## TaNi6Te2(0 0 1) slab in No. 107
DFT-r2SCAN results
remark: on the NiTe side of (001), next to Ni
barrier to splitting gaseous H2O in r2SCAN: 1.21 eV
barrier to splitting adsorbed H2O in r2SCAN: 1.50 eV
transition-state energy for splitting H2O in r2SCAN: 1.21 eV
energy of H2O's fragments side by side in r2SCAN: 0.40 eV

## Ti2TaNbAu2N2 in P21/m, (001) surface
DFT-r2SCAN results
remark: on (001), next to Au
barrier to splitting gaseous H2O in r2SCAN: 1.23 eV
barrier to splitting adsorbed H2O in r2SCAN: 1.53 eV
transition-state energy for splitting H2O in r2SCAN: 1.23 eV
energy of H2O's fragments side by side in r2SCAN: 0.71 eV